DFT results

formula & system & method & remark & result \\
\hline
Ru deposition on an Ru(0001) substrate by thermal ALD with sequential exposures to Ru(PF$_3$)$_5$ and then CH$_3$OH & doses: 10 Pa for 2 s then 100 Pa for 10 s, with 5 s purges & a mean-field microkinetic model on rev-vdW-DF2 (worse than guessing on published processes) & this model missed its lab check; no growth of Ru, with solid C favoured; that may be false, as this functional puts deposition too far uphill; not yet steady & net Ru growth per cycle at 200 °C 0.00 atoms/nm² \\
thermal ALD of RuSi on Ru/Si-terminated CsCl-type RuSi(110) from Ru(EtCp)2, then SiH3CH3 & doses: 10 Pa for 2 s then 100 Pa for 10 s, with 5 s purges & a mean-field microkinetic model on rev-vdW-DF2 (worse than guessing on published processes) & this model missed its lab check; growth from the precursor alone may be false; the model has no sink for the precursor's carbon, so any that stays limits growth; no growth of RuSi, with solid SiC favoured; that may be false, as this functional puts deposition too far uphill & net Ru growth per cycle at 400 °C 0.00 atoms/nm²; net Si growth per cycle at 400 °C 0.00 atoms/nm² \\